{"compound": "fluorinated monoclinic HfO2(-111), with 18.3 F per nm²", "system": "Hf atom (in HfI3; bonded to 3 I, and to 3 F of the surface) of reacted HfI4 (split into HfI3 (on F) and I (on Hf)), coverage 0.76 per nm²", "method": "r2SCAN+rVV10", "remark": "the surface is metastable, as it has a lower form; other products may be lower", "length of the Hf–I bond [angstrom]": 2.69, "closest Hf–F contact distance to the surface [angstrom]": 2.15, "longest adsorbate–surface Hf–F bond [angstrom]": 2.25, "z − z(top heavy atom of the adsorbate-free surface) [angstrom]": 1.3}
{"compound": "OH-terminated α-cristobalite SiO2(101) bearing 4.9 single Si–OH groups per square nanometer", "system": "C atom (in C2F3O2; bonded to 2 O and C) of the adsorbed product of the step OH* + CF3COOH → O2CCF3* + H2O, coverage 0.61 per nm²", "method": "r2SCAN ΔSCF on r2SCAN+rVV10 geometries", "remark": "not checked against measurements; the product may have lower forms", "initial-state C 1s CLS vs. C with 2 O and one C as nearest neighbors in CF3COOH vapor [eV]": 0.34}
{"compound": "amorphous InGaZnO4 of low density (5.53 g/cm³)", "system": "Zn atom (bonded to 4 O at 1.84 to 2.12 Å), defect-free, quenched sample 3", "method": "r2SCAN", "remark": "such values missed their lab check; a learned potential made the glass", "⁶⁷Zn NMR quadrupolar coupling parameter C_Q [MHz]": -30.5, "EFG tensor asymmetry": 0.50}
{"compound": "cubic diamond (C)", "system": "B_i, neutral, 1 unpaired electron, 1e20 defects/cm³", "method": "PBEsol (partly with r2SCAN force constants) + T-matrix and Boltzmann transport", "remark": "the same calculation in r2SCAN missed its lab check; leaves out scattering by the defect's spin or reorientation; from a small supercell, whose images affect the defect strongly", "avg. phonon-defect scattering rate (ΔIFC only, f = 4 THz) [ns⁻¹]": 0.84, "avg. phonon-defect scattering rate (ΔIFC only, f = 6 THz) [ns⁻¹]": 7.1, "avg. phonon-defect scattering rate (ΔIFC only, f = 8 THz) [ns⁻¹]": 94, "avg. phonon-defect scattering rate (ΔIFC only, f = 12 THz) [ns⁻¹]": 110, "avg. phonon-defect scattering rate (ΔIFC only, f = 16 THz) [ns⁻¹]": 150, "avg. phonon-defect scattering rate (ΔIFC only, f = 24 THz) [ns⁻¹]": 120}
{"compound": "S at the (10-12)[1-210] symmetric tilt grain boundary in hcp Ru", "system": "substituting for Ru, 5.84 solute atoms per nm²", "method": "r2SCAN + Landauer transport", "remark": "this method missed its lab check on pure metals' clean boundaries; may not be converged", "increase in resistance-area product over the clean boundary [fΩ m²]": -0.060, "resistance–area product (RA) [fΩ m²]": 0.484, "⟨R⟩, average electron reflection probability [%]": 45.7, "Landauer conductance divided by cross-sectional area [×10¹⁵ S/m²]": 0.9448}
{"compound": "thermal-mode ALD Mo on Mo(321) (precursor: MoF6, co-reactant: SiH4)", "system": "doses: 10 Pa for 2 s then 100 Pa for 10 s, with 5 s purges", "method": "a mean-field microkinetic model on RPBE//rev-vdW-DF2 (worse than guessing on published processes)", "remark": "this model missed its lab check; every site acts as a step edge in the model; some by-products' volatility is assumed; etching; that may be false, as this functional puts deposition too far uphill; etching may be this functional's error", "net growth per cycle (GPC) of Mo at 400 °C [atoms/nm²]": -48000}
{"compound": "O_i in a-In-Ga-O (In:Ga = 1:2)", "system": "at a site where it rests at charge 0 as a peroxide ion, with O bonded to Ga at 1.88 Å, Ga at 2.12 Å, and O bonded to Ga at 2.00 Å, Ga at 2.01 Å, Fermi level at the conduction band minimum, against ½O2", "method": "HSE06 (relaxed in HSE06)", "remark": "a learned potential made the glass; not checked against measurements, and a related check on crystals missed; one site in one model", "E_form, charge state 0 [eV]": 1.07}
{"compound": "free-standing α-Al2O3(10-10) slab (corundum, R-3c) with 12 cation layers", "system": "indexed on a 4.8 × 4.8 × 13.0 Å cell, with 2 NH3 taken up on each face per 62 Å² cell", "method": "r2SCAN+rVV10", "remark": "not checked against measurements", "mean cation–OH bond distance for 2-fold coordinated OH at the surface [angstrom]": 1.87, "avg. OH Bader charge (at the surface, bound to 2 cations) [e]": -0.86}
{"compound": "amorphous In-Ga-Zn oxide (In:Ga:Zn = 5:1:3)", "system": "O atom (neighbours Zn at 2.01 Å (which has 4 O), In at 2.17 Å (6 O), Zn at 2.34 Å (5 O), In at 2.43 Å (6 O), In at 2.48 Å (6 O)), defect-free, quenched sample 2, rearranged to a lower form, 1 eV broadening, energy scale calibrated to ZnO's measured peak", "method": "r2SCAN with half a core hole", "remark": "such values missed their lab check; a learned potential made the glass", "X-ray absorption onset E_onset at the O K edge (0.25 Mb criterion) [eV]": 531.17, "O K-edge XAS centroid (528–548 eV) [eV]": 538.06, "O K-edge XANES peak energy (peak 1 of 3) [eV]": 533.9, "O K-edge XAS peak position (peak 2 of 3) [eV]": 537.4, "energy of the 3rd of 3 absorption maxima at the oxygen K edge [eV]": 543.4}
{"compound": "the reaction CHCO* → CHC* + O* on Ir(211)", "method": "harmonic transition-state theory on rev-vdW-DF2", "remark": "this method missed its lab check on barriers", "log₁₀ of the forward rate constant kf (s⁻¹) at 200 °C": -3.8, "log₁₀ of the forward rate constant kf (s⁻¹) at 300 °C": -0.8, "log₁₀ of the forward rate constant kf (s⁻¹) at 400 °C": 1.3, "log10 kb (s⁻¹ per site, unit coverages) at 300 °C": -6.2}
{"compound": "Si in place of Al at the 180° domain wall on (11-20) in wurtzite AlN", "system": "the armchair inversion boundary, charge +1, one defect per 107 Å² of wall, wall moving held flat", "method": "HSE06 on r2SCAN+rVV10 geometries", "remark": "not checked against measurements; uncorrected for its images' field, which can attract the wall", "migration barrier for the domain-wall step through the defect, easier direction [eV]": 2.624, "activation energy for the domain wall to step through the defect (harder direction) [eV]": 2.624, "largest overall uphill energy for the domain wall to get past the defect, easier of the two directions [eV]": 2.628, "overall DW propagation barrier across the defect site (harder direction) [eV]": 2.628}
{"compound": "Ca5CdCu2", "space_group": "I4/mcm, #140", "system": "r2SCAN structure", "method": "LAK", "G/A (ballistic) across (001) [×10¹⁵ S/m²]": 0.334, "G/A (ballistic) across (100) [×10¹⁵ S/m²]": 0.390, "G/A (ballistic) across (110) [×10¹⁵ S/m²]": 0.390, "G/A (ballistic) across (101) [×10¹⁵ S/m²]": 0.376, "G/A (ballistic) across (111) [×10¹⁵ S/m²]": 0.387}
{"compound": "ordered Hf0.5Zr0.5O2", "space_group": "Pc, #7", "system": "Ga_Hf, net spin 1 μB at charge -2 and 0 μB at charge -3", "method": "r2SCAN", "remark": "one charge is never the lowest (negative U); the same atoms are lower as another defect; the host also self-traps holes; such barriers missed their lab check, and real ones can be far lower", "classical barrier for hole capture at charge state -3 (configuration-coordinate diagram) [eV]": 1.80}
{"compound": "the gas-phase reaction AlMe2Cl → AlMe2 + Cl", "method": "ωB97M-V//PBE0-D3(BJ)", "remark": "not checked against measurements", "BDE_298 [kJ mol⁻¹]": 522.2, "ΔG_rxn at 298 K and 1 bar [kJ mol⁻¹]": 484, "ΔG_rxn at 500 K and 1 bar [kJ mol⁻¹]": 458, "ΔG_rxn at 700 K and 1 bar [kJ mol⁻¹]": 432}
{"compound": "lone W atom adsorbed on H-covered Si(100)-2×1 (two H per dimer, one on each Si atom)", "system": "including any reaction with the surface", "method": "PBEsol", "remark": "the same calculation in r2SCAN+rVV10 missed its lab check; an atom lies within the surface; it reacts with the surface, and a lower structure may well be missing", "atomic binding energy to the surface, referenced to the atom in vacuum (positive if bound) [eV]": 5.39}
{"compound": "Bi adatom on a free-standing h-BN monolayer with a 21.8° 5-7 grain boundary with N-N bonds", "system": "where it lands from above, in a periodic sheet of 96 atoms", "method": "HSE06+rVV10 on r2SCAN+rVV10 geometries", "remark": "the cell has a second, opposite boundary", "E_HOMO − E_vac (atom side) [eV]": -5.76, "LUMO level, with the atom-side vacuum level as zero [eV]": -2.94}
{"compound": "single Ru adatom on Cu(100) with 0.25 ML Ag substituted into the top layer", "method": "transition-state theory on RPBE with r2SCAN+rVV10's prefactor", "remark": "not checked against measurements; the adatom is metastable, as it's lower once it enters or rearranges the surface; the added element's arrangement is assumed; the prefactor is assumed, and may be tenfold off", "site-exchange rate per path with a top-layer atom, 25 °C [s⁻¹]": 5.8e+08, "site-exchange rate per path with a top-layer atom, 100 °C [s⁻¹]": 3.5e+09, "site-exchange rate per path with a top-layer atom, 250 °C [s⁻¹]": 2.7e+10, "site-exchange rate per path with a top-layer atom, 400 °C [s⁻¹]": 8.4e+10}
{"compound": "protolytic elimination of H2 from AlH(CH3)2 + HI to form Al(CH3)2I in the gas phase", "method": "collision theory for hard spheres 5 Å across", "remark": "not checked against measurements; no saddle was found, and the real rate may be far lower; a second search found a slower path, over a saddle", "log10 k∞ at 100 °C (upper limit, k∞ in cm³ molecule⁻¹ s⁻¹)": -9.5, "log10 k∞ at 200 °C (upper limit, k∞ in cm³ molecule⁻¹ s⁻¹)": -9.4, "log10 k∞ at 300 °C (upper limit, k∞ in cm³ molecule⁻¹ s⁻¹)": -9.4, "log10 k∞ at 400 °C (upper limit, k∞ in cm³ molecule⁻¹ s⁻¹)": -9.3}
{"compound": "In2O3 in the amorphous phase", "system": "In atom (bonded to 6 O; 2.71 Å from the defect) at interstitial H (charge -1; as a hydroxyl; nearest metals In at 2.6 Å, In at 2.7 Å, In at 2.7 Å, In at 2.8 Å and In at 2.9 Å)", "method": "LAK on r2SCAN geometries", "remark": "such values missed their lab check, which had only other elements; a learned potential made the glass; it may ionize in a larger cell; metals trap two of the electrons, and in HSE06 such forms are almost never as stable as charge +1", "¹¹⁵In NQCC (C_Q) [MHz]": 248}